First-principles data

gas-phase reaction Si(CH3)3(OCH3) + HOSiH2OSiH2OH → Si(CH3)3(OSiH2OSiH2OH) + CH3OH, second reactant: a molecular model of a pair of neighbouring silanols; surface modeled: silica
functional: ωB97X-D3(BJ)
H-O Mayer bond order (longer reacting bond in the second reactant): 0.93

gas-phase reaction MoOCl4 + HOSiH2OSiH2OH → MoO(OSiH2OSiH2OH)Cl3 + HCl, second reactant: a molecular model of a pair of neighbouring silanols; surface modeled: silica
functional: ωB97X-D3(BJ)
H-O Mayer bond order (longer reacting bond in the second reactant): 0.93

the gas-phase reaction Hf(CH3O)3Cp + HOSiH2OSiH2OH → Hf(OSiH2OSiH2OH)(CH3O)3 + CpH, second reactant: a molecular model of a pair of neighbouring silanols; surface modeled: silica
functional: ωB97X-D3(BJ)
H-O Mayer bond order (longer reacting bond in the second reactant): 0.93